Simulation summary

Within PBEsol, FeCo2Ir2ZnGa2 (P4mm) (superlattice, 1/1 stacking) is found to have a ΔEf of -0.26 eV per atom.
ZnAsP (I212121) was studied in PET-OMAD-S (machine-learned potential), where its ΔEf equals -0.09 eV per atom.